Computed values

an intermediate of the gas-phase reaction Ru(cyclo[CHCHCHCHN])(EtCp) + Si(NH2)4 → Ru(cyclo[CHCHCHCHN])(NH2) + Si(NH2)3(cyclo[C(CH2CH3)CHCHCHCH]), singlet, with both the old and the new bonds; second reactant: a molecular model of an amino group; surface modeled: silicon nitride; PW6B95-D3(BJ)//ωB97X-D3(BJ) (remark: not checked against measurements); enthalpy relative to the separated reactants at 298 K 207.1 kJ/mol
the product complex of the gas-phase abstraction Ru(dmbd)(CO)3 + O → Ru(CH3C(CH2)C(CH2)CH2)(CO)3 + OH, triplet; dmbd: 2,3-dimethylbutadiene; r2SCAN-D4//ωB97X-D3(BJ) (remark: not checked against measurements); enthalpy relative to the separated reactants at 298 K -199.6 kJ/mol